DFT results

## AlCl₃ in No. 148, sheet, number of layers: 1
optB88-vdW results
hole mass (harmonic mean over directions): 1.897 m_e

## CsICl₆ in No. 166
r2SCAN results
hole mass (harmonic mean over directions): 1.025 m_e

## Mg3BN3 in P4/mmm
HSE06 results
remark: doubtful
hole mass (harmonic mean over directions): 0.975 m_e

## RbLi₂AcBi₂ in No. 164
BEEF-vdW results
hole mass (harmonic mean over directions): 0.195 m_e

## Hg₂Zn₂SeTe₃ in No. 156
HSEsol results
remark: doubtful: the gap is so narrow that the bands may be inverted
hole mass (harmonic mean over directions): 0.111 m_e

## Cs₂GeCl₄Br₂ in No. 139
SCAN+rVV10 results
remark: doubtful
hole mass (harmonic mean over directions): 1.786 m_e

## Fr₂AgAuCl₆ in No. 139
r2SCAN results
hole mass (harmonic mean over directions): 0.431 m_e

## In2Al3As5 in Cm
PBEsol results
hole mass (harmonic mean over directions): 0.149 m_e
shear modulus (Hill average): 33.75 GPa
Young's modulus (Hill average): 86.34 GPa
Poisson's ratio (Hill average): 0.279
Vickers hardness (empirical estimate): 5.096 GPa

## ordered KI₀.₂₅Cl₀.₇₅ in No. 221
LDA results
hole mass (harmonic mean over directions): 1.048 m_e
shear modulus (Hill average): 9.94 GPa
Young's modulus (Hill average): 25.67 GPa
highest zone-centre vibration of the computed cell: 199.3 cm⁻¹
energy of mixing from KCl and KI in the Fm-3m structure: 52.68 meV/atom
Poisson's ratio (Hill average): 0.291

## KGeTe₃ in No. 2
LDA results
remark: doubtful
hole mass (harmonic mean over directions): 0.491 m_e

## NaTaBr₆ in No. 12
r2SCAN results
remark: doubtful
hole mass (harmonic mean over directions): 2.504 m_e

## BPSe₄ in No. 82
optB86b-vdW results
hole mass (harmonic mean over directions): 0.413 m_e

## MgCdZn₄S₆ in No. 8
PBEsol+D3 results
hole mass (harmonic mean over directions): 0.464 m_e

## Sr3As2 in P-3m1
PBEsol results
hole mass (harmonic mean over directions): 0.256 m_e
shear modulus (Hill average): 17.62 GPa
Young's modulus (Hill average): 45.51 GPa
elastic constant C11: 68.02 GPa
elastic constant C12: 31.06 GPa

## ZnSiSbAs in I212121
r2SCAN results
hole mass (harmonic mean over directions): 0.138 m_e
shear modulus (Hill average): 40.17 GPa
Young's modulus (Hill average): 99.96 GPa
Poisson's ratio (Hill average): 0.244
longitudinal speed of sound in a polycrystal: 4.902 km/s
transverse speed of sound in a polycrystal: 2.852 km/s

## CaZrAs₂O₈ in No. 12
LDA results
remark: doubtful
hole mass (harmonic mean over directions): 2.371 m_e

## SrAsH in No. 11
BEEF-vdW results
hole mass (harmonic mean over directions): 0.274 m_e

## Zr₄Pt₄SnGeSi₂ in No. 6
r2SCAN results
hole mass (harmonic mean over directions): 0.463 m_e

## B₄AsP₃ in No. 215
GFN1-xTB (tight binding) results
hole mass (harmonic mean over directions): 0.224 m_e
shear modulus (Hill average): 132.9 GPa
Young's modulus (Hill average): 311.7 GPa
highest zone-centre vibration of the computed cell: 760.9 cm⁻¹
energy of mixing from BP and BAs in the F-43m structure: 16.47 meV/atom
Poisson's ratio (Hill average): 0.173

## KCd₂F₅ in No. 71
r2SCAN results
remark: doubtful
hole mass (harmonic mean over directions): 7.053 m_e

## BiGaTeO₆ in No. 149
TM results
hole mass (harmonic mean over directions): 0.604 m_e

## K₂AuBr₅ in No. 107
HSE06 results
hole mass (harmonic mean over directions): 0.459 m_e

## SbBO₃ in No. 2, sheet, 2-layer
LDA results
hole mass (harmonic mean over directions): 1.014 m_e

## Sr5N2Se2 in C2/m
vdW-DF-cx results
hole mass (harmonic mean over directions): 1.613 m_e